Crystal  Symmetry  System  Method  Remark  Result
reaction Rh(C2H4)2(Cp)* → Rh(C2H4)(Cp)* + C2H4* on Si-terminated MnP-type RhSi(011) (axes b < a < c)  -  -  rev-vdW-DF2  -  Rh-C distance in the transition state (breaking bond) 2.96 Å; magnitude of the transition state's imaginary frequency (rigid slab) 82 cm-1; net Bader charge on the adsorbate in the transition state 0.01 e; zero-point correction to the forward barrier -0.10 eV
the gas-phase ion-pair formation e⁻ + SnH(NH2)2 → Sn(NH2)2⁺ + H⁻ + e⁻  -  -  PBE0-D3(BJ)//ωB97X-D3(BJ)  not checked against measurements  thermochemical threshold energy at 0 K 8.84 eV
TiN(111) with 1 ML NH on the next N sites and adsorbed Mo(C6H6)2  -  associative (non-dissociative) adsorption at 1.08 nm⁻²  r2SCAN+rVV10  an idealized termination  net Bader charge on the adsorbate -0.01 e; work function change on adsorption 0.05 eV
heavily doped InP (F-43m) with 3.12% substitution of In by Be ([Be] = 6.1×10²⁰ cm⁻³)  -  neutral dopants in a periodic supercell, lattice constants fixed at the undoped r2SCAN+rVV10 values, without SOC  HSE06 on r2SCAN geometries  this method missed its lab check  rise of the absorption edge (undoped host with as many holes in rigid bands) 0.337 eV; optical effective mass (undoped host with as many holes in rigid bands) 0.496 m_e; unscreened plasma energy (undoped host with as many holes in rigid bands) 1.31 eV
Si46N32C26H28 model of a-SiCN:H at 21 at% H  -  one CO molecule, at the minimum-energy site of one simulation cell, centre 2.65 Å from the closest atom of the guest-free glass, closest contact C···H = 2.53 Å  r2SCAN+rVV10  not checked against measurements; the glass is a bond-switching model; for the intact gas, which may also react with the glass  solution energy (from the free gas, negative if bound) -0.32 eV; zero-point correction to the solution energy 0.02 eV
gaseous MoClBr2  -  name: dibromochloromolybdenum  PBE0-D3(BJ)//ωB97X-D3(BJ)  not checked against measurements  vertical ionization energy 8.92 eV; adiabatic ionization energy 8.74 eV; vertical electron affinity 1.94 eV; adiabatic electron affinity 2.55 eV; anion vertical detachment energy 3.12 eV
gas-phase reaction SiF3(NHEt) → SiF3(NH2) + C2H4  -  -  CCSD(T)//PBE0-D3(BJ)  not checked against measurements  activation enthalpy at 298 K (one step) 312.9 kJ/mol
OH-terminated amorphous InGaZnO4 (6.9 OH nm⁻²)  -  C atom (bonded to 3 H and N; one of 8 alike) of intact adsorbed Zr(NMe2)4, surface coverage 0.86 nm⁻²  HSE06 ΔSCF on r2SCAN+rVV10 geometries  not checked against measurements; one small patch, and a learned potential made the glass; the surface is metastable, as it has a lower form; at best metastable, as a reacted form is lower  core-level C 1s binding-energy shift (relative to C bonded to 3 H and N in gaseous Zr(NMe2)4) -0.41 eV
unsupported r-HfO2(111) film (R3, 5 cation layers)  -  5.1 × 5.1 × 5.1 Å cell setting, bare surfaces identified by the as-cleaved polarization direction  one-shot HSE06 on r2SCAN+rVV10 orbitals and geometries  not checked against measurements; the film left that phase as it relaxed, and what it became depends on the search  excess energy per surface area (mean of both faces, relative to the crystal) 0.873 J/m²; energy relative to the bulk monoclinic (P21/c) phase 451.2 meV per cation
rutile TiO2 with 2 Ba for Ti and 2 O vacancies in 8 formula units  -  lowest arrangement found, stress-free, space group C2  r2SCAN+rVV10  not checked against measurements; the rutile cell is probably only metastable; the rutile cell is partly reconstructed; functionals give different space groups; the structure is a saddle, not a minimum  share of O in the valence band edge 0.96; share of Ti in the conduction band edge 0.93; share of O in the conduction band edge 0.07
β-Si3N4(0001) with 6.0 NH2 and 6.0 NH per nm²  -  reaction N-H* + HfCp(NMe2)3 → N-Hf(NMe2)3* + CpH (first ligand exchange), 1.50 nm² cell  rev-vdW-DF2//r2SCAN+rVV10  r2SCAN+rVV10 missed its lab check on barriers; a higher saddle may lie on the way  activation barrier (from the adsorbed state) 2.05 eV; transition-state energy (relative to the separated reactants) 1.40 eV; reverse barrier (from the adsorbed products) 1.34 eV; overall barrier (largest rise from any state to a later one, desorption included) 2.05 eV
the second transition state in the aqueous cleavage of the Si-H bond of Si(AsH2)(SiH3)(OH)-H (a cluster model of silicon with arsenic) by HF  -  3 further explicit waters, etchant at 1 mol/L, associative path; at this point: Si-H breaks and H transfer  B3LYP-D4/C-PCM  -  Si-H distance (bond to the leaving group) 1.767 Å; magnitude of the imaginary frequency 969 cm-1
the gas-phase reaction MoO2Cl2 + H2O → MoO2Cl(OH) + HCl  -  -  ωB97M(2)//PBE0-D3(BJ)  not checked against measurements  reaction enthalpy at 298 K 27.6 kJ/mol
GaP (gallium monophosphide)  F-43m  extrinsic-type stacking fault on the (111) plane  DFT (r2SCAN)  not checked against measurements  fault energy 43.2 mJ/m²; fault energy before relaxation 45.2 mJ/m²
vacuum-separated Hf0.5Zr0.5O2 (001) slab containing 2 cation planes and constructed from the non-centrosymmetric orthorhombic structure (space group Pca2_1)  -  c as the polar axis, Hf layers alternating with Zr layers, 26 Å² surface cell with 1 H⁺ bound to the negative side and 1 OH⁻ to the positive side  HSE06 on r2SCAN+rVV10 geometries  this method missed its lab check; it may have no barrier to the lower form; sensitive to the arrangement of H; only metastable; the k-mesh can miss a band edge  ionisation energy (from the bulk band edge, polarization's positive face) 7.71 eV; ionisation energy (from the bulk band edge, polarization's negative face) 7.34 eV
vacancy-compensated Ba-doped Pca2₁ ZrO2, Ba on 3.12% of cation sites and vacancies on 1.56% of O sites  -  (001)-oriented film at -2% biaxial strain, single Zr31BaO63 special quasirandom structure, lowest unconstrained polarization-switching path found for 32 formula units  DFT (PBEsol)  not checked against measurements; the path passes a structure below both polar states  switching barrier 24.9 meV per formula unit
amorphous InGaZnO_x (In/Ga/Zn molar ratio 3/1/1)  -  O atom (bonded to 2 In and 2 Ga at 1.93 to 2.30 Å), sample 3, generated by quenching, no defect introduced  r2SCAN with semicore states  such values missed their lab check; a learned potential made the glass  quadrupole coupling C_Q of ¹⁷O -2.13 MHz
B2 NiAl  Pm-3m  Y on Al's site  DFT (PBEsol)  not checked against measurements  relaxation volume 13.9 Å³; slope of the formation energy with tensile biaxial strain in the (001) plane -104 meV/%; slope of the formation energy with tensile strain under uniaxial stress along [100] -31 meV/%
gas-phase ion-pair formation e⁻ + ZrCl2(OiPr) → ZrCl2⁻ + OiPr⁺ (rearranged) + e⁻  -  -  ωB97M-V//ωB97X-D3(BJ)  not checked against measurements  thermochemical threshold energy at 0 K 9.34 eV
α-cristobalite SiO2(101) with 4.9 single silanols per nm²  -  reaction O-WF5* + H → O-WF4* + HF (ligand's removal by a hydrogen atom; following O-H* + WF6 → O-WF5* + HF; the grafted W is bonded to one O of the surface), 1.63 nm² cell  HSE06-D3(BJ)//r2SCAN+rVV10 with a ωB97M-V cluster correction  not checked against measurements; no other adsorption site was searched  adsorption energy before reaction (negative if bound) 0.02 eV
amorphous In-Ga-Zn oxide (In:Ga:Zn = 1:1:4)  -  O atom (bonded to 1 In, 1 Ga and 1 Zn at 1.79 to 2.11 Å), defect-free, quenched sample 1  DFT (r2SCAN)  such values missed their lab check; a learned potential made the glass  quadrupole coupling C_Q of ¹⁷O -4.71 MHz; field-gradient asymmetry η 0.81
gaseous TiBr4⁻  -  doublet, anion of: titanium tetrabromide  ωB97X-D3(BJ)  -  zero-point energy 0.094 eV; lowest harmonic wavenumber 30 cm-1; highest harmonic wavenumber 355 cm-1
pseudomorphic Rh on bare WC(0001), ending in W  -  -  RPBE  the same calculation in r2SCAN+rVV10 missed its lab check on wetting  energy per atom to add monolayer 1 from the unstrained bulk metal (negative if it wets) -1.00 eV; energy per atom to add monolayer 2 from the unstrained bulk metal 0.44 eV; energy per atom to add monolayer 3 from the unstrained bulk metal 0.17 eV; change in surface energy from the first monolayer, against the bulk metal -2.18 J/m²; binding energy per atom of the first monolayer against free atoms (positive if bound) 5.98 eV
wurtzite GaN containing 16.7 at.% indium relative to total cations  -  (0001) monodomain film, in-plane biaxial strain -1%, a single quasi-random Ga40In8N48 configuration  DFT-LDA  not checked against measurements  elastic constant C11 349 GPa; elastic constant C12 148 GPa; elastic constant C13 107 GPa; elastic constant C33 390 GPa; elastic constant C44 84 GPa
oxygen vacancy in amorphous indium–zinc oxide (In:Zn atomic ratio 1:3)  -  averaged over samples  DFT (r2SCAN)  a learned potential made the glass; not checked against measurements; the RPA puts such levels lower in energy; some of its traps are shallow in r2SCAN, and may ionise in a larger cell  transition level below conduction band (+2/0, between each charge's most stable site) -0.58 eV
gas-phase dissociative electron attachment e⁻ + InMe3(OMe2) → InMe2(OMe2) + CH3⁻  -  -  r2SCAN-D4//ωB97X-D3(BJ)  not checked against measurements  thermochemical threshold energy at 0 K 2.65 eV
an isolated pair of neutral Y and I atoms  -  lowest electronic state found, classical scattering by the repulsive part of the potential, by centre-of-mass energy  scalar-relativistic PBE0  not checked against measurements  momentum-transfer cross section (at 100 eV) 5.88 Å²; momentum-transfer cross section (at 300 eV) 3.55 Å²; momentum-transfer cross section (at 1000 eV) 1.90 Å²; momentum-transfer cross section (at 3000 eV) 1.01 Å²
Cu  Fm-3m  jump of one solute Zn atom into a neighboring Cu vacancy, 2.53 Å jump with fractional vector 0, 0.5, 0.5  RPBE + a wind-force scattering model  the same calculation in r2SCAN missed its lab check  electron-wind coefficient K, the wind's effective charge times the resistivity (negative if pushed along the electron flow) (current along the jump) -75 μΩ cm
(118)[1-10] symmetric tilt grain boundary in C11b WSi2  -  -  DFT (r2SCAN)  -  shortest Si-Si distance 2.39 Å; shortest Si-W distance 2.37 Å; shortest W-W distance 3.09 Å
Ru_i in amorphous Ta2N  -  initially placed in the largest voids and relaxed, averaged over sites  PBEsol on r2SCAN geometries  not checked against measurements; a learned potential made the glass; the glass settled further at some sites  solution energy (against bulk Ru) 0.05 eV
the gas-phase protolysis WOCl4 + HCOOH → WO(HCOO)Cl3 + HCl  -  -  ωB97M-V//ωB97X-D3(BJ)  -  Eckart tunneling factor at the highest transition state (100 °C) 1; Eckart tunneling factor at the highest transition state (200 °C) 1; Eckart tunneling factor at the highest transition state (300 °C) 1; Eckart tunneling factor at the highest transition state (400 °C) 1
SiC  F-43m  Al on Si's site at the C core of the Lomer edge dislocation, Burgers vector 1/2⟨110⟩, line along ⟨110⟩, glide plane (001), core structure: 5/7 ring, one defect per 12.3 Å of line  HSE06 on r2SCAN geometries  not checked against measurements; the crystal between the cell's cores is strongly sheared  most stable charge state (at the core, Fermi level at mid-gap) -1 e; most stable charge state (in the bulk, Fermi level at mid-gap) -1 e